orthorhombic Ge4 Ta1 Ti1 (F222, No. 22), +1% (100) biaxial strain
functional: AM05
density of states within about 0.2 eV of the Fermi level: 0.358 states/eV per atom

tetragonal Co2 Ni2 Pt3 Ru1 (P4mm, No. 99)
functional: WC
density of states within about 0.2 eV of the Fermi level: 1.218 states/eV per atom
spin polarisation near the Fermi level: -36.78 %
largest spin moment on one atom: 1.839 μB

monoclinic Ni1 Pd2 Ru1 Si4 (Pm, No. 6), +2.4% strain along [100], no Poisson relaxation
functional: GGA-PBEsol
density of states within about 0.2 eV of the Fermi level: 0.250 states/eV per atom
energy relative to the unstrained cell: 6.953 meV/atom
uniaxial stress, positive in tension: 6.804 GPa

tetragonal Ba2 Nb1 O6 Zr1 (P4/mmm, No. 123), -1.6% (100) biaxial strain
functional: GGA-PBEsol
density of states within about 0.2 eV of the Fermi level: 0.203 states/eV per atom
energy relative to the unstrained cell: 9.225 meV/atom
mean in-plane stress, positive in tension: -6.511 GPa

orthorhombic C2 Ge1 Sn2 (Imm2, No. 44), under 1.5 GPa pressure
functional: DFT-LDA
remark: doubtful: the average over energy may be far from the value at the Fermi level itself, and can even change the other way
density of states within about 0.2 eV of the Fermi level: 0.302 states/eV per atom

tetragonal Hg1 Pt1 Sb3 (I4mm, No. 107)
functional: DFT-LDA
density of states within about 0.2 eV of the Fermi level: 0.540 states/eV per atom

rhombohedral C1 N1 Zr2 (R3̄m, No. 166), +1% (0001) biaxial strain
functional: DFT-LDA
density of states within about 0.2 eV of the Fermi level: 0.258 states/eV per atom
mean Fermi velocity: 8.041 10⁵ m/s

rhombohedral C1 Si7 (R3, No. 146)
functional: GGA-PBEsol
density of states within about 0.2 eV of the Fermi level: 0.144 states/eV per atom

orthorhombic Ag1 Cu1 In1 (Imm2, No. 44), under 3 GPa pressure
functional: RPBE
density of states within about 0.2 eV of the Fermi level: 0.239 states/eV per atom
mean Fermi velocity: 12.07 10⁵ m/s

rhombohedral Mn1 Pd1 (R3̄m, No. 166)
functional: AM05
remark: not the ground state
density of states within about 0.2 eV of the Fermi level: 0.735 states/eV per atom
mean Fermi velocity: 4.818 10⁵ m/s
spin polarisation near the Fermi level: -55.44 %
largest spin moment on one atom: 3.773 μB
experiment: Mn1 Pd1 (P4/mmm): ordered moment = 4.4 μB (for Mn, neutron diffraction)

monoclinic As4 Mo3 Nb1 (Pm, No. 6), -0.5% (001) biaxial strain
functional: GGA-PBEsol
density of states within about 0.2 eV of the Fermi level: 0.591 states/eV per atom
energy relative to the unstrained cell: 0.556 meV/atom
mean in-plane stress, positive in tension: -1.050 GPa

hexagonal Al2 Ta1 (P6₂22, No. 180), under 8 GPa pressure
functional: GGA-PBEsol
density of states within about 0.2 eV of the Fermi level: 0.674 states/eV per atom

rhombohedral copper aluminum ditelluride (R3̄m, No. 166)
functional: GGA-PBEsol
density of states within about 0.2 eV of the Fermi level: 0.474 states/eV per atom
mean Fermi velocity: 5.634 10⁵ m/s

cubic Ir3 Si1 (Pm3̄m, No. 221)
functional: r²SCAN
density of states within about 0.2 eV of the Fermi level: 0.953 states/eV per atom
mean Fermi velocity: 2.812 10⁵ m/s

cubic Mg2 Pt1 (Fm3̄m, No. 225)
functional: GGA-PBE
density of states within about 0.2 eV of the Fermi level: 0.294 states/eV per atom
shear modulus (Hill average): 25.40 GPa
Young's modulus (Hill average): 67.87 GPa
elastic constant C11: 109.2 GPa
elastic constant C12: 48.99 GPa
elastic constant C44: 22.66 GPa

monoclinic Ir2 Pt1 Si4 Ti1 (Pm, No. 6), -2% axial strain in the [010] direction
functional: SCAN
density of states within about 0.2 eV of the Fermi level: 0.453 states/eV per atom